Relaxed structures from a DFT study of these cases:
- an O vacancy with added N near the interface of orthorhombic Hf0.5Zr0.5O2(100) on amorphous Al2O3
- an O vacancy near the interface of orthorhombic Hf0.5Zr0.5O2(100) on amorphous Al2O3

They can include metastable forms and reference structures, such as a clean host or a free molecule. Learned potentials proposed many of the starting structures, and made any amorphous part.

A periodic cell (Al54Hf25NO180Zr25, charge +2, net moment 1 μB), relaxed in r2SCAN:
285
Lattice="11.3069 0 0 0.0483 11.343 0 0 0 24.4208" pbc="T T T"
O 6.201 1.587 0.092
O 7.103 3.967 0.072
O 3.621 8.188 0.101
O 7.503 8.709 0.1
O 4.486 10.772 0.079
O 1.394 3.406 0.174
O 4.685 4.482 0.211
O 8.616 6.13 0.15
O 10.071 10.091 0.367
O 8.936 2.176 0.451
O 11.122 6.455 0.51
O 1.8 10.988 0.519
Zr 6.419 11.089 0.919
Zr 4.139 6.39 1.034
Zr 1.91 1.641 1.135
Zr 8.862 4.273 1.138
Zr 11.092 8.331 1.211
Hf 5.539 3.045 1.444
Hf 1.074 5.074 1.406
Hf 3.243 9.739 1.443
Hf 9.864 0.629 1.525
Hf 7.537 7.231 1.484
O 3.785 1.826 1.803
O 8.165 10.954 1.954
O 10.647 4.04 2.057
O 1.539 8.608 2.054
O 5.917 6.19 2.218
O 9.433 7.937 2.406
O 0.4 1.152 2.487
O 2.789 5.654 2.52
O 5.078 10.227 2.462
O 7.304 3.427 2.56
O 6.066 1.224 2.69
O 3.856 8.014 2.724
O 1.625 3.408 2.782
O 8.362 5.689 2.785
O 10.571 10.287 2.837
O 0.365 6.418 3.095
O 7.085 8.557 3.093
O 2.634 10.963 3.104
O 9.382 1.779 3.192
O 4.87 3.951 3.207
Zr 4.341 0.667 3.694
Zr 8.792 9.684 3.677
Zr 11.133 2.914 3.762
Zr 6.578 5.151 3.842
Zr 2.104 7.45 3.766
Hf 7.547 1.872 4.046
Hf 3.063 4.11 4.09
Hf 9.87 6.401 4.051
Hf 5.316 8.684 4.063
Hf 0.795 10.925 4.069
O 3.165 2.047 4.62
O 0.938 8.888 4.636
O 7.709 11.144 4.611
O 9.991 4.371 4.651
O 5.435 6.644 4.691
O 0.141 1.304 5.12
O 2.403 5.851 5.12
O 9.206 8.125 5.08
O 4.677 10.42 5.113
O 6.928 3.56 5.178
O 5.788 1.338 5.349
O 1.293 3.583 5.4
O 8.076 5.865 5.38
O 3.539 8.16 5.378
O 10.352 10.404 5.409
O 8.841 2.063 5.805
O 4.337 4.328 5.832
O 11.12 6.602 5.809
O 6.614 8.884 5.791
O 2.077 11.11 5.828
Zr 1.946 1.818 6.38
Zr 8.737 4.119 6.383
Zr 4.218 6.402 6.379
Zr 11.003 8.666 6.365
Zr 6.502 10.938 6.351
Hf 9.977 0.654 6.684
Hf 5.487 2.911 6.705
Hf 0.966 5.183 6.692
Hf 7.757 7.464 6.684
Hf 3.255 9.737 6.72
O 3.783 1.757 7.287
O 10.572 4.054 7.299
O 6.063 6.321 7.265
O 1.529 8.624 7.301
O 8.317 10.856 7.284
O 0.443 1.146 7.727
O 7.24 3.461 7.748
O 2.722 5.699 7.703
O 9.516 7.984 7.749
O 5.044 10.242 7.791
O 6.155 1.192 8.002
O 1.608 3.428 8.037
O 8.44 5.709 8.002
O 3.907 7.987 8.011
O 10.644 10.231 8.008
O 9.391 1.841 8.447
O 7.157 8.565 8.444
O 4.894 4.042 8.486
O 0.382 6.323 8.476
O 2.68 10.845 8.504
Zr 4.398 0.635 9.013
Zr 11.085 2.936 9.009
Zr 6.598 5.223 8.992
Zr 2.123 7.426 8.983
Zr 8.838 9.759 9.028
Hf 3.09 4.062 9.326
Hf 9.878 6.441 9.314
Hf 0.803 10.866 9.253
Hf 7.583 1.953 9.355
Hf 5.37 8.653 9.38
O 3.202 2.031 9.913
O 5.413 6.62 9.925
O 0.921 8.834 9.943
O 7.777 11.269 9.931
O 10.085 4.447 10.029
O 2.5 5.789 10.229
O 0.158 1.25 10.276
O 7.044 3.68 10.329
O 9.293 8.171 10.397
O 4.722 10.395 10.494
O 8.06 5.975 10.559
O 10.353 10.467 10.625
O 5.757 1.438 10.668
O 1.295 3.547 10.697
O 3.501 8.118 10.686
O 6.8 8.97 10.977
O 8.895 2.137 11.118
O 2.026 10.963 11.173
O 4.379 4.29 11.282
O 11.04 6.67 11.258
Zr 1.875 1.641 11.463
Zr 4.067 6.31 11.632
Zr 11.036 8.765 11.608
Zr 6.614 10.949 11.62
Zr 8.599 4.226 11.659
Hf 0.719 5.062 11.902
Hf 7.848 7.459 11.88
Hf 10.042 0.768 12.021
Hf 3.275 9.642 12.025
Hf 5.315 2.723 12.263
O 5.955 7.041 12.509
O 8.548 10.892 12.63
O 3.394 1.923 12.736
O 10.394 4.144 12.707
O 2.274 5.979 12.684
O 1.429 8.585 12.816
O 0.424 1.661 12.898
O 7.107 3.404 12.986
O 8.249 5.816 13.135
O 6.065 0.925 13.177
O 9.34 8.236 13.236
N 5.088 9.83 13.322
O 10.966 10.355 13.272
O 3.746 7.65 13.477
O 6.428 9.806 13.482
O 1.344 3.895 13.842
O 9.476 1.939 13.857
O 2.84 10.432 13.896
Al 10.98 2.968 13.96
Al 9.323 9.95 14.017
Al 2.82 2.846 14.145
Al 2.045 7.129 14.074
Al 5.365 7.428 14.112
O 4.386 3.669 14.152
Al 7.95 2.636 14.327
Al 1.189 9.878 14.27
O 0.244 6.386 14.488
Al 6.547 0.111 14.733
Al 7.673 5.577 14.79
O 5.875 5.862 14.835
Al 10.074 7.359 14.761
Al 4.187 9.915 15.056
O 8.113 10.512 15.225
Al 4.389 4.966 15.285
O 2.739 5.737 15.303
O 1.692 8.391 15.327
O 7.089 1.639 15.415
O 8.175 4.024 15.413
Al 0.965 4.947 15.418
O 10.283 9.008 15.431
O 2.222 2.162 15.546
O 5.376 8.417 15.522
O 10.84 3.821 15.607
O 8.782 6.634 15.707
O 0.824 10.961 15.688
O 5.204 11.198 15.788
Al 1.636 0.937 16.542
O 3.295 9.902 16.573
Al 9.418 3.861 16.712
Al 11.136 9.926 16.695
O 4.386 4.777 17.023
Al 2.293 8.584 17.001
Al 8.311 10.224 16.962
Al 7.359 1.881 17.115
Al 6.146 8.095 17.096
O 1.183 5.209 17.24
O 9.107 2.214 17.315
O 6.64 6.386 17.437
O 7.878 8.577 17.358
O 9.888 10.796 17.517
Al 4.408 11.005 17.488
Al 2.919 5.6 17.6
O 7.334 0.196 17.703
O 6.496 3.179 17.735
Al 8.567 6.838 17.704
O 2.833 0.66 17.82
O 0.46 1.349 17.802
O 3.174 7.318 17.789
Al 5.94 4.778 17.91
O 0.84 9.142 17.888
O 9.065 5.045 17.968
O 5.364 9.393 17.958
O 10.352 7.163 18.23
Al 10.105 1.097 18.332
Al 0.203 5.842 18.588
O 5.114 0.336 18.968
Al 1.678 1.083 19.175
Al 0.079 8.309 19.332
Al 6.926 0.096 19.423
O 3.141 5.329 19.382
O 1.242 6.964 19.481
Al 5.035 9.182 19.646
O 5.885 4.871 19.666
O 8.012 6.769 19.697
O 10.23 2.142 19.808
O 1.713 2.836 19.76
O 10.875 4.746 19.806
Al 3.086 7.22 19.815
O 8.86 0.195 19.914
O 5.035 7.442 19.872
O 3.257 9.169 19.866
Al 9.071 5.118 19.985
O 0.555 11.179 19.99
O 9.85 8.885 20.141
O 6.857 1.609 20.344
O 8.128 3.699 20.317
Al 3.087 3.853 20.296
Al 6.335 6.399 20.33
O 6.451 10.027 20.343
Al 4.473 1.059 20.428
O 4.483 2.811 20.361
Al 0.124 3.213 20.429
O 2.8 0.517 20.481
Al 6.299 3.345 20.532
Al 8.633 1.986 20.63
Al 2.076 10.227 20.742
Al 10.279 10.575 20.655
O 0.847 8.92 20.973
Al 8.919 7.692 21.147
O 9.319 5.99 21.58
O 3.053 7.166 21.808
O 5.019 0.293 21.954
O 2.543 4.291 21.966
O 7.749 8.701 22.03
O 0.241 2.773 22.136
O 6.432 6.23 22.07
Al 6.337 10.305 22.095
O 6.266 3.489 22.317
O 8.765 2.05 22.391
O 0.472 6.35 22.439
Al 0.28 8.109 22.415
O 2.785 10.105 22.418
O 10.295 10.572 22.401
O 5.301 8.895 22.523
Al 2.131 5.901 22.645
Al 3.599 8.562 22.795
Al 1.81 2.984 22.935
O 9.874 7.992 22.906
Al 3.655 0.147 23.091
Al 6.587 7.773 23.09
Al 10.063 6.005 23.295
O 2.741 1.599 23.394
Al 7.351 2.471 23.441
Al 10.2 2.476 23.404
Al 6.056 4.967 23.404
Al 8.849 9.589 23.398
O 7.448 10.886 23.366
O 10.032 4.227 23.775
O 0.82 8.945 23.829
Al 0.248 10.688 23.811
O 11.14 1.108 24.233
O 5.917 6.685 24.318
O 2.408 5.844 24.375

A periodic cell (Al54Hf25NO180Zr25, charge +1), relaxed in r2SCAN:
285
Lattice="11.3069 0 0 0.0483 11.343 0 0 0 24.4208" pbc="T T T"
O 7.117 3.965 0.033
O 6.212 1.592 0.078
O 3.623 8.186 0.099
O 7.501 8.728 0.125
O 4.497 10.773 0.088
O 1.396 3.417 0.163
O 4.699 4.486 0.21
O 8.622 6.139 0.151
O 10.081 10.099 0.364
O 8.992 2.186 0.485
O 11.132 6.467 0.508
O 1.827 10.994 0.508
Zr 6.438 11.087 0.926
Zr 4.145 6.389 1.039
Zr 1.918 1.654 1.13
Zr 8.868 4.266 1.135
Zr 11.102 8.342 1.217
Hf 5.549 3.04 1.44
Hf 1.075 5.078 1.404
Hf 3.26 9.733 1.45
Hf 9.879 0.628 1.532
Hf 7.547 7.227 1.497
O 3.796 1.822 1.791
O 8.181 10.953 1.96
O 10.653 4.043 2.061
O 1.555 8.595 2.052
O 5.931 6.177 2.223
O 9.447 7.926 2.41
O 0.418 1.139 2.486
O 7.316 3.412 2.546
O 2.798 5.641 2.514
O 5.101 10.206 2.457
O 6.074 1.214 2.685
O 3.873 7.999 2.722
O 1.635 3.397 2.77
O 8.371 5.678 2.79
O 10.595 10.262 2.831
O 0.376 6.401 3.1
O 7.108 8.539 3.118
O 2.651 10.942 3.106
O 9.399 1.76 3.209
O 4.882 3.94 3.202
Zr 4.359 0.642 3.702
Zr 8.821 9.664 3.695
Zr 11.148 2.899 3.767
Zr 2.118 7.427 3.772
Zr 6.594 5.13 3.85
Hf 7.561 1.843 4.054
Hf 3.075 4.085 4.09
Hf 9.881 6.377 4.064
Hf 5.333 8.652 4.074
Hf 0.809 10.905 4.073
O 3.177 2.023 4.608
O 0.95 8.864 4.637
O 7.713 11.11 4.611
O 9.996 4.344 4.651
O 5.444 6.612 4.692
O 0.15 1.281 5.12
O 2.414 5.82 5.117
O 9.218 8.101 5.095
O 4.693 10.386 5.098
O 6.945 3.532 5.172
O 5.804 1.305 5.355
O 1.308 3.554 5.391
O 8.091 5.848 5.395
O 3.556 8.121 5.366
O 10.363 10.376 5.401
O 8.843 2.018 5.82
O 4.355 4.292 5.828
O 11.124 6.566 5.811
O 6.621 8.838 5.836
O 2.087 11.085 5.815
Zr 1.956 1.792 6.387
Zr 8.75 4.084 6.403
Zr 4.229 6.356 6.387
Zr 11.011 8.633 6.376
Zr 6.519 10.902 6.369
Hf 9.996 0.619 6.697
Hf 5.503 2.874 6.722
Hf 0.96 5.14 6.706
Hf 7.766 7.418 6.729
Hf 3.248 9.697 6.7
O 3.793 1.72 7.275
O 10.586 3.967 7.289
O 6.081 6.284 7.267
O 1.538 8.555 7.277
O 8.338 10.8 7.288
O 0.466 1.111 7.734
O 7.267 3.399 7.747
O 2.727 5.653 7.7
O 5.04 10.186 7.743
O 9.525 7.956 7.788
O 6.16 1.135 8.022
O 1.623 3.382 8.035
O 8.454 5.671 8.008
O 3.888 7.944 7.985
O 10.694 10.2 7.998
O 9.414 1.745 8.48
O 4.91 3.982 8.48
O 0.359 6.264 8.458
O 2.685 10.801 8.47
O 7.17 8.515 8.59
Zr 4.392 0.58 9.02
Zr 11.124 2.858 9.037
Zr 6.629 5.152 9.022
Zr 2.092 7.358 8.994
Zr 8.913 9.718 9.05
Hf 3.104 3.997 9.339
Hf 5.313 8.584 9.318
Hf 0.844 10.82 9.288
Hf 7.615 1.838 9.382
Hf 9.87 6.394 9.377
O 5.39 6.546 9.84
O 3.204 1.963 9.926
O 0.926 8.804 9.911
O 7.717 11.112 9.932
O 10.078 4.351 9.994
O 2.45 5.707 10.235
O 0.191 1.178 10.318
O 7.077 3.573 10.313
O 4.754 10.342 10.384
O 9.212 8.131 10.478
O 8.09 5.849 10.582
O 3.52 8.03 10.623
O 10.32 10.427 10.631
O 5.754 1.391 10.732
O 1.315 3.468 10.702
O 8.868 1.947 11.176
O 4.373 4.199 11.218
O 11.115 6.619 11.179
O 2.156 10.916 11.179
O 6.505 8.875 11.382
Zr 1.885 1.558 11.516
Zr 4.141 6.242 11.636
Zr 8.641 4.091 11.659
Zr 11.075 8.761 11.666
Zr 6.606 10.988 11.701
Hf 0.815 5.051 11.864
Hf 7.929 7.297 12.041
Hf 3.446 9.496 12.003
Hf 10.054 0.605 12.197
Hf 5.284 2.73 12.268
O 5.98 6.634 12.379
O 10.479 4.101 12.633
N 5.608 9.325 12.55
O 2.358 5.923 12.714
O 8.478 10.666 12.744
O 3.387 1.971 12.792
O 1.565 8.548 12.784
O 0.41 1.647 12.95
O 7.091 3.306 12.971
O 9.707 8.072 13.147
O 11.216 10.368 13.1
O 8.378 5.642 13.15
O 5.938 0.806 13.284
O 3.864 7.65 13.406
O 9.437 1.991 13.919
O 1.359 3.909 13.896
Al 5.657 7.736 13.864
O 3.12 10.349 13.886
Al 10.983 2.994 13.959
Al 2.164 7.149 14.046
O 7.467 8.072 13.968
O 4.416 3.799 14.129
Al 8.642 9.467 14.116
Al 2.865 2.936 14.189
Al 1.331 9.92 14.156
Al 7.936 2.754 14.401
O 0.36 6.422 14.511
Al 7.707 5.799 14.8
Al 10.213 7.373 14.774
Al 6.35 0.335 14.92
O 5.934 6.084 14.851
Al 4.488 5.157 15.219
O 1.741 8.46 15.283
Al 4.105 9.911 15.286
O 7.713 10.516 15.272
Al 0.98 4.979 15.418
O 2.78 5.803 15.352
O 5.28 8.587 15.437
O 10.056 9.085 15.388
O 6.993 1.819 15.505
O 8.085 4.163 15.456
O 2.302 2.179 15.57
O 10.81 3.891 15.595
O 0.873 10.99 15.601
O 8.99 6.592 15.786
O 5.006 11.331 15.886
Al 1.649 0.967 16.536
Al 11.036 10.031 16.546
Al 9.383 4.002 16.688
O 3.176 9.968 16.745
O 4.454 4.865 16.968
Al 6.137 8.165 16.985
Al 2.177 8.609 17.016
Al 8.209 10.311 16.965
Al 7.337 2.006 17.206
O 1.183 5.245 17.237
O 9.081 2.337 17.308
O 7.874 8.632 17.322
O 6.654 6.472 17.421
O 9.81 10.935 17.385
Al 2.944 5.651 17.499
Al 4.322 11.078 17.594
O 7.278 0.303 17.742
Al 8.571 6.893 17.701
O 0.439 1.37 17.769
O 3.134 7.375 17.766
O 0.672 9.179 17.788
O 2.814 0.776 17.873
O 6.441 3.216 17.942
Al 5.955 4.866 17.916
O 5.374 9.443 17.918
O 8.982 5.085 18.02
Al 10.078 1.184 18.275
O 10.335 7.155 18.287
Al 0.241 5.877 18.612
O 5.069 0.305 19.069
Al 1.634 1.134 19.192
O 3.117 5.367 19.318
Al 11.336 8.36 19.306
Al 6.915 0.129 19.468
O 1.242 7.05 19.465
Al 5.029 9.244 19.611
O 1.679 2.884 19.748
O 5.859 4.964 19.676
O 7.985 6.839 19.718
O 10.216 2.171 19.794
O 10.87 4.782 19.803
Al 3.082 7.264 19.772
O 3.24 9.236 19.829
O 8.838 0.226 19.917
O 5.005 7.506 19.87
Al 9.052 5.164 19.966
O 0.535 11.207 19.969
O 9.818 8.937 20.133
O 4.459 2.849 20.328
O 8.122 3.733 20.323
Al 3.067 3.901 20.253
Al 6.314 6.479 20.345
O 6.843 1.64 20.376
Al 0.099 3.25 20.434
O 6.465 10.028 20.352
O 2.75 0.576 20.524
Al 4.428 1.105 20.486
Al 6.282 3.392 20.454
Al 8.621 2.022 20.636
Al 2.062 10.262 20.744
Al 10.265 10.616 20.654
O 0.819 8.966 20.965
Al 8.906 7.724 21.146
O 9.314 6.02 21.573
O 3.04 7.193 21.793
O 2.529 4.314 21.941
O 5.008 0.308 21.977
O 0.23 2.782 22.133
O 6.419 6.271 22.079
O 7.745 8.723 22.054
Al 6.332 10.312 22.103
O 6.227 3.528 22.27
O 8.75 2.075 22.402
O 0.47 6.369 22.43
Al 0.281 8.127 22.405
O 2.785 10.113 22.413
O 10.291 10.603 22.401
O 5.299 8.91 22.542
Al 2.131 5.921 22.637
Al 3.597 8.57 22.795
Al 1.808 2.999 22.92
O 9.877 8.015 22.9
Al 3.644 0.148 23.119
Al 6.587 7.796 23.115
Al 10.061 6.02 23.291
O 2.749 1.619 23.389
Al 7.285 2.496 23.371
Al 10.196 2.484 23.421
Al 6.055 4.987 23.393
Al 8.853 9.606 23.402
O 7.45 10.898 23.368
O 10.04 4.242 23.77
O 0.824 8.956 23.822
Al 0.258 10.698 23.807
O 11.161 1.112 24.228
O 5.926 6.695 24.334
O 2.417 5.848 24.366

A periodic cell (Al54Hf25NO180Zr25, net moment 1 μB), relaxed in r2SCAN:
285
Lattice="11.3069 0 0 0.0483 11.343 0 0 0 24.4208" pbc="T T T"
O 6.207 1.593 0.091
O 1.38 3.419 0.146
O 7.104 3.971 0.061
O 3.62 8.189 0.109
O 7.5 8.715 0.124
O 4.48 10.783 0.098
O 4.686 4.484 0.216
O 8.618 6.134 0.154
O 10.075 10.095 0.373
O 8.949 2.182 0.458
O 11.125 6.455 0.511
O 1.805 10.999 0.522
Zr 6.422 11.091 0.931
Zr 4.138 6.392 1.045
Zr 1.905 1.664 1.128
Zr 8.863 4.272 1.139
Zr 11.092 8.33 1.216
Hf 1.072 5.075 1.405
Hf 9.865 0.631 1.534
Hf 5.54 3.044 1.451
Hf 7.538 7.227 1.5
Hf 3.244 9.739 1.456
O 3.782 1.828 1.795
O 8.166 10.957 1.959
O 10.648 4.031 2.053
O 1.54 8.599 2.055
O 5.919 6.181 2.228
O 9.437 7.932 2.412
O 0.405 1.149 2.487
O 2.79 5.647 2.52
O 5.084 10.216 2.468
O 7.305 3.419 2.564
O 6.06 1.221 2.693
O 3.857 8.005 2.726
O 1.627 3.404 2.77
O 8.363 5.681 2.788
O 10.571 10.284 2.837
O 0.365 6.4 3.096
O 7.089 8.546 3.11
O 2.638 10.945 3.114
O 9.381 1.769 3.203
O 4.87 3.943 3.213
Zr 4.343 0.654 3.71
Zr 8.802 9.675 3.699
Zr 11.138 2.905 3.772
Zr 2.103 7.437 3.78
Zr 6.583 5.14 3.86
Hf 7.546 1.857 4.066
Hf 3.063 4.096 4.105
Hf 9.871 6.385 4.069
Hf 5.317 8.666 4.08
Hf 0.795 10.912 4.08
O 3.156 2.03 4.61
O 0.923 8.871 4.628
O 7.695 11.126 4.612
O 9.983 4.347 4.651
O 5.432 6.624 4.699
O 0.132 1.29 5.122
O 2.4 5.834 5.128
O 9.199 8.11 5.087
O 4.675 10.404 5.118
O 6.924 3.547 5.194
O 5.785 1.323 5.356
O 1.293 3.564 5.398
O 8.081 5.849 5.385
O 3.54 8.139 5.366
O 10.341 10.387 5.401
O 8.825 2.035 5.821
O 4.327 4.298 5.843
O 11.112 6.575 5.805
O 6.6 8.86 5.812
O 2.069 11.091 5.82
Zr 1.942 1.799 6.395
Zr 8.735 4.098 6.412
Zr 4.211 6.379 6.406
Zr 10.989 8.647 6.381
Zr 6.493 10.923 6.38
Hf 9.974 0.629 6.705
Hf 5.488 2.89 6.742
Hf 0.951 5.157 6.723
Hf 7.734 7.434 6.717
Hf 3.252 9.713 6.724
O 3.781 1.722 7.275
O 10.567 3.993 7.298
O 6.064 6.257 7.261
O 1.528 8.584 7.267
O 8.309 10.828 7.283
O 0.445 1.123 7.731
O 2.72 5.67 7.723
O 7.255 3.421 7.788
O 9.503 7.962 7.758
O 5.041 10.213 7.8
O 6.145 1.163 8.014
O 1.602 3.401 8.044
O 8.429 5.679 8.001
O 3.892 7.968 7.987
O 10.649 10.211 7.988
O 0.349 6.299 8.444
O 9.39 1.769 8.478
O 4.888 3.979 8.502
O 7.144 8.521 8.482
O 2.673 10.812 8.469
Zr 4.379 0.6 9.033
Zr 11.105 2.867 9.049
Zr 6.606 5.168 9.038
Zr 2.096 7.421 8.988
Zr 8.853 9.738 9.048
Hf 9.848 6.421 9.339
Hf 0.815 10.836 9.281
Hf 7.59 1.875 9.411
Hf 3.079 4.021 9.368
Hf 5.351 8.621 9.403
O 5.356 6.571 9.839
O 3.168 1.974 9.903
O 0.863 8.812 9.877
O 7.685 11.172 9.94
O 10.094 4.386 10.018
O 2.387 5.758 10.248
O 0.169 1.203 10.309
O 6.994 3.596 10.402
O 9.217 8.136 10.415
O 4.704 10.375 10.524
O 8.061 5.868 10.567
O 3.475 8.111 10.636
O 10.266 10.46 10.59
O 5.731 1.381 10.675
O 1.319 3.476 10.718
O 11.071 6.644 11.14
O 6.635 8.888 11.099
O 2.059 10.896 11.106
O 8.876 2.033 11.156
O 4.322 4.272 11.216
Zr 1.875 1.537 11.529
Zr 4.088 6.326 11.617
Zr 10.994 8.767 11.618
Zr 8.679 4.167 11.692
Zr 6.52 10.92 11.692
Hf 0.812 5.13 11.779
Hf 7.8 7.405 11.973
Hf 3.378 9.602 12.124
Hf 10 0.634 12.175
Hf 5.381 2.801 12.164
O 5.894 6.69 12.401
O 3.476 1.952 12.685
O 10.599 4.139 12.691
O 8.402 10.692 12.712
O 2.351 5.857 12.785
O 1.418 8.477 12.783
O 0.404 1.63 12.94
O 7.121 3.455 12.983
O 8.39 5.71 13.134
O 9.603 8.059 13.113
O 11 10.331 13.081
O 6.186 1.063 13.174
O 3.856 7.814 13.32
N 5.117 10.367 13.45
O 2.549 10.582 13.696
O 7.274 8.279 13.79
O 9.443 1.996 13.852
Al 11.006 2.965 14.007
Al 2.122 7.161 14.056
Al 5.597 7.619 14.051
Al 8.642 9.461 14.066
O 4.434 3.645 14.245
Al 1.035 9.841 14.166
Al 2.994 2.643 14.264
Al 7.882 2.634 14.338
O 1.488 3.588 14.344
O 0.322 6.34 14.496
Al 6.356 0.139 14.747
Al 10.127 7.258 14.704
Al 7.681 5.613 14.755
O 5.932 5.913 14.794
Al 3.786 10.96 14.896
Al 4.455 5.068 15.24
O 2.793 1.256 15.275
O 1.648 8.438 15.263
O 7.783 10.445 15.288
O 7.083 1.618 15.447
O 8.063 4.032 15.433
O 2.802 5.858 15.359
O 10.051 8.951 15.374
Al 0.973 4.947 15.467
O 10.753 3.906 15.624
O 5.21 8.314 15.58
O 0.644 10.905 15.608
O 8.863 6.552 15.731
O 5.087 0.129 15.962
O 3.067 10.25 16.457
Al 1.781 0.555 16.558
Al 10.965 9.866 16.598
Al 9.328 3.945 16.689
Al 2.303 8.719 16.88
O 4.411 4.834 16.995
Al 6.059 8.105 17.047
Al 8.172 10.258 16.994
Al 7.322 1.902 17.135
O 9.086 2.265 17.268
O 1.208 5.234 17.253
O 7.812 8.594 17.391
Al 2.949 5.73 17.487
O 6.631 6.41 17.465
O 9.799 10.834 17.471
Al 4.411 11.055 17.551
O 0.549 1.296 17.673
Al 8.527 6.86 17.678
O 7.292 0.248 17.799
O 6.463 3.174 17.826
O 3.114 7.458 17.767
O 0.774 9.174 17.793
Al 5.942 4.803 17.908
O 5.251 9.431 17.915
O 2.898 0.762 17.957
O 8.976 5.064 18.005
Al 10.174 1.164 18.144
O 10.333 7.163 18.232
Al 0.219 5.87 18.596
O 5.081 0.242 19.112
Al 1.668 1.137 19.189
O 3.138 5.404 19.314
Al 0.064 8.353 19.289
Al 6.932 0.1 19.52
O 1.222 7.014 19.49
Al 5.003 9.275 19.627
O 10.222 2.098 19.712
O 1.673 2.894 19.718
O 5.875 4.915 19.674
O 7.985 6.808 19.724
O 10.848 4.755 19.779
Al 3.065 7.288 19.773
O 5.003 7.517 19.858
O 3.224 9.24 19.87
Al 9.037 5.145 19.963
O 0.539 11.208 19.964
O 8.772 0.162 20.082
O 9.844 8.904 20.135
Al 3.065 3.919 20.231
O 4.45 2.85 20.339
O 8.14 3.697 20.321
Al 6.297 6.46 20.32
O 6.823 1.64 20.376
Al 0.074 3.212 20.39
O 6.466 9.983 20.372
Al 4.431 1.099 20.483
Al 6.291 3.374 20.505
O 2.74 0.598 20.577
Al 8.623 1.97 20.617
Al 10.265 10.597 20.662
Al 2.051 10.276 20.764
O 0.83 8.964 20.971
Al 8.906 7.705 21.133
O 9.316 6.004 21.575
O 3.041 7.194 21.804
O 2.521 4.314 21.929
O 5.012 0.3 21.983
O 0.218 2.767 22.1
O 6.394 6.256 22.066
O 7.755 8.699 22.061
Al 6.332 10.303 22.113
O 6.247 3.512 22.303
O 8.761 2.069 22.388
O 0.469 6.369 22.435
Al 0.277 8.13 22.406
O 2.777 10.115 22.435
O 10.319 10.574 22.413
Al 2.129 5.919 22.635
O 5.299 8.906 22.563
Al 3.593 8.572 22.803
Al 1.796 2.994 22.899
O 9.879 7.999 22.92
Al 3.642 0.155 23.114
Al 6.584 7.778 23.107
Al 10.061 6.017 23.289
O 2.737 1.62 23.397
Al 7.329 2.486 23.416
Al 10.194 2.482 23.404
Al 6.047 4.978 23.401
Al 8.852 9.589 23.408
O 7.45 10.887 23.38
O 10.033 4.236 23.768
O 0.824 8.947 23.834
Al 0.255 10.691 23.82
O 11.144 1.116 24.231
O 5.923 6.684 24.332
O 2.413 5.847 24.367
